{"formula": "hydroxylated alpha-phase Al2O3 (0001) with 15.3 × 10¹⁴ bridging OH groups per cm²", "case": "C atom (in C2H7NSi; bonded to 3 H and N; one of 2 alike) of the adsorbed product of the step O-H* + O-SiH(NMe2)2* → (O)2SiH(NMe2)* + HNMe2 (earlier: SiH(NMe2)3 binds at O-H and loses NMe2 as HNMe2), coverage 0.73 per nm²", "xc": "r²SCAN ΔSCF on r²SCAN+rVV10 geometries", "remark": "its lab check passed, but had no case like this; the product may have lower forms", "C 1s core ionization energy (relative to the vacuum level of the surface with no adsorbate, calibrated using one experimental peak) [eV]": 289.76}
{"formula": "α-cristobalite SiO2(101) with 4.9 Q³ silanols/nm²", "case": "C atom (in a molecule with no bond to the surface; bonded to H, 2 C and Zr; one of 5 alike) of intact adsorbed ZrCp(NMe2)3, coverage 0.61 per nm²", "xc": "PBEsol ΔSCF on r²SCAN+rVV10 geometries", "remark": "its lab check passed, but had no case like this; at best metastable, as a reacted form is lower", "C 1s core ionization energy (relative to the vacuum level of the surface with no adsorbate, calibrated using one experimental peak) [eV]": 290.28}
{"formula": "hydroxylated wurtzite ZnO(0001), with 5.6 bridging OH per nm²", "case": "C atom (bonded to H and 2 C; one of 4 alike) of intact adsorbed HfCp(NMe2)3, coverage 0.92 per nm²", "xc": "PBEsol ΔSCF on r²SCAN+rVV10 geometries", "remark": "its lab check passed, but had no case like this; the slab has an unscreened polarization field; partly dissociated, with a bond stretched by over 18%; the slab's own field lowers the top's lines by roughly 0.2 eV against the substrate's; a bond of the surface opens", "C 1s core ionization energy (relative to the vacuum level of the surface with no adsorbate, calibrated using one experimental peak) [eV]": 286.43}
{"formula": "bare θ-TaN(0001), ending in Ta", "case": "C atom (in C2H5O; bonded to 2 H, O and C) of reacted EtOH (split into C2H5O (on Ta) and H (on Ta)), coverage 1.12 per nm²", "xc": "RPBE ΔSCF on r²SCAN+rVV10 geometries", "remark": "its lab check passed, but had no case like this; the surface is metastable, as it has a lower form; other products may be lower", "binding energy of the C 1s photoemission line (zero at the Fermi level, calibrated using one measured line) [eV]": 286.46}